Calculated properties

Calculations on HgC12N6H8Br2 in P-1 with r2SCAN+SOC (remark: The undoped crystal's own electrons and holes change the coefficient by 10 μV/K or more up to 10¹⁸ per cm³ at 900 K, and the second set's often at heavier doping and lower temperature too. Those values hang on the gap, and on giving electrons and holes the same relaxation time. r2SCAN usually makes a gap too narrow. HSE06 gives these bands a gap of 2.51 eV) yield an undoped Seebeck coefficient along the best-conducting direction at 900 K of 702 μV/K, an intrinsic Seebeck coefficient along the second most conductive axis at 900 K of -539 μV/K and an intrinsic Seebeck coefficient along the least conductive principal axis at 900 K of -185 μV/K.
With HSE06+SOC, we obtain for β-lithium aluminide a Seebeck coefficient S of the undoped material at 300 K of -15 μV/K, a Seebeck coefficient S of the undoped material at 600 K of -19 μV/K and a Seebeck coefficient S of the undoped material at 900 K of -22 μV/K.
With HSE06+SOC, we obtain for Ba5Sb2O2 in P4/mmm an intrinsic a-axis thermopower at 600 K of 239 μV/K, an intrinsic a-axis thermopower at 900 K of 152 μV/K, an undoped c-axis Seebeck coefficient at 600 K of -408 μV/K and an undoped c-axis Seebeck coefficient at 900 K of -292 μV/K.
With r2SCAN+SOC, we obtain for BaAgAs in P63/mmc (remark: The undoped crystal's own electrons and holes change the coefficient by 10 μV/K or more up to 10¹⁸ per cm³ at 600 K and up to 10¹⁹ at 900 K, and the second set's often at heavier doping and lower temperature too. Those values hang on the gap, and on giving electrons and holes the same relaxation time. r2SCAN usually makes a gap too narrow. HSE06 gives these bands a gap of 0.65 eV) a Seebeck coefficient S of the undoped material at 300 K of -87 μV/K, a Seebeck coefficient S of the undoped material at 600 K of 70 μV/K and a Seebeck coefficient S of the undoped material at 900 K of 79 μV/K.
With HSE06, we obtain for DyMoB4 in Pbam a Seebeck coefficient S of the undoped material at 300 K of 3 μV/K, a Seebeck coefficient S of the undoped material at 600 K of -17 μV/K and a Seebeck coefficient S of the undoped material at 900 K of -27 μV/K.
Calculations on K2AgAs in Cmcm with r2SCAN+SOC yield an intrinsic a-axis thermopower at 900 K of -750 μV/K, a thermoelectric power of the undoped crystal parallel to the b axis at 900 K of -480 μV/K and an undoped c-axis Seebeck coefficient at 900 K of -773 μV/K.
Calculations on Hg3BeS4 in I-42m with r2SCAN+SOC (remark: The undoped crystal's own electrons and holes change the coefficient by 10 μV/K or more up to 10¹⁸ per cm³ at 900 K, and the second set's often at heavier doping and lower temperature too. Those values hang on the gap, and on giving electrons and holes the same relaxation time. r2SCAN usually makes a gap too narrow. HSE06 gives these bands a gap of 1.38 eV) yield a Seebeck coefficient S of the undoped material at 600 K of -472 μV/K and a Seebeck coefficient S of the undoped material at 900 K of -305 μV/K.
Calculations on TmCuGe in P63/mmc with r2SCAN+SOC (remark: The undoped crystal's own electrons and holes change the coefficient by 10 μV/K or more up to 10²¹ per cm³ at 300 K, up to 10²¹ at 600 K and up to 10²¹ at 900 K, and the second set's often at heavier doping and lower temperature too. Those values, of which some even have their sign reversed, hang on the overlap, and on giving electrons and holes the same relaxation time. r2SCAN can close a real gap. In the DFT code and without spin-orbit coupling, HSE06 gives these bands no gap) yield an intrinsic a-axis thermopower at 300 K of -14 μV/K, an intrinsic a-axis thermopower at 600 K of -25 μV/K, an intrinsic a-axis thermopower at 900 K of -31 μV/K, an undoped c-axis Seebeck coefficient at 300 K of -2 μV/K, an undoped c-axis Seebeck coefficient at 600 K of -17 μV/K and an undoped c-axis Seebeck coefficient at 900 K of -35 μV/K.
Calculations on AgAlSnS4 in Imma with HSE06+SOC yield an intrinsic a-axis thermopower at 900 K of -428 μV/K, a thermoelectric power of the undoped crystal parallel to the b axis at 900 K of -472 μV/K and an undoped c-axis Seebeck coefficient at 900 K of -418 μV/K.
With r2SCAN+SOC, we obtain for Sn5O6 in P21/c an undoped Seebeck coefficient along the best-conducting direction at 900 K of -921 μV/K, an intrinsic Seebeck coefficient along the second most conductive axis at 900 K of 308 μV/K and an intrinsic Seebeck coefficient along the least conductive principal axis at 900 K of 531 μV/K.
Calculations on YInS2 in R3m with r2SCAN+SOC yield a Seebeck coefficient S of the undoped material at 600 K of 344 μV/K and a Seebeck coefficient S of the undoped material at 900 K of 266 μV/K.
Calculations on Cu2HgSnTe2S2 in Fmm2 with r2SCAN+SOC (remark: The undoped crystal's own electrons and holes change the coefficient by 10 μV/K or more up to 10²⁰ per cm³ at 300 K, up to 10²⁰ at 600 K and up to 10²¹ at 900 K, and the second set's often at heavier doping and lower temperature too. Those values, of which some even have their sign reversed, hang on the overlap, and on giving electrons and holes the same relaxation time. r2SCAN can close a real gap. HSE06 gives these bands a gap of 0.23 eV) yield an intrinsic a-axis thermopower at 300 K of -32 μV/K, an intrinsic a-axis thermopower at 600 K of -57 μV/K, an intrinsic a-axis thermopower at 900 K of -66 μV/K, a thermoelectric power of the undoped crystal parallel to the b axis at 300 K of 35 μV/K, a thermoelectric power of the undoped crystal parallel to the b axis at 600 K of 41 μV/K and a thermoelectric power of the undoped crystal parallel to the b axis at 900 K of 38 μV/K.
Calculations on scrutinyite (lead(IV) oxide) with r2SCAN+SOC (remark: The undoped crystal's own electrons and holes change the coefficient by 10 μV/K or more up to 10²¹ per cm³ at 300 K, up to 10²¹ at 600 K and up to 10²¹ at 900 K, and the second set's often at heavier doping and lower temperature too. Those values, of which some even have their sign reversed, hang on the overlap, and on giving electrons and holes the same relaxation time. r2SCAN can close a real gap) yield an intrinsic a-axis thermopower at 300 K of -54 μV/K, an intrinsic a-axis thermopower at 600 K of -57 μV/K, an intrinsic a-axis thermopower at 900 K of -60 μV/K, a thermoelectric power of the undoped crystal parallel to the b axis at 300 K of -22 μV/K, a thermoelectric power of the undoped crystal parallel to the b axis at 600 K of -49 μV/K and a thermoelectric power of the undoped crystal parallel to the b axis at 900 K of -60 μV/K.
Calculations on alpha-PbO in P4/nmm with r2SCAN+SOC yield an intrinsic a-axis thermopower at 900 K of -629 μV/K and an undoped c-axis Seebeck coefficient at 900 K of -328 μV/K.
With r2SCAN+SOC, we obtain for Ag2ZnSiO4 in I-4 (remark: The undoped crystal's own electrons and holes change the coefficient by 10 μV/K or more up to 10¹⁸ per cm³ at 600 K and up to 10¹⁹ at 900 K, and the second set's often at heavier doping and lower temperature too. Those values, of which some even have their sign reversed, hang on the gap, and on giving electrons and holes the same relaxation time. r2SCAN usually makes a gap too narrow. HSE06 gives these bands a gap of 2.06 eV) a Seebeck coefficient S of the undoped material at 600 K of -583 μV/K and a Seebeck coefficient S of the undoped material at 900 K of -399 μV/K.
With HSE06+SOC, we obtain for In3AsSe3 in Cm a Seebeck coefficient S of the undoped material at 600 K of -531 μV/K and a Seebeck coefficient S of the undoped material at 900 K of -363 μV/K.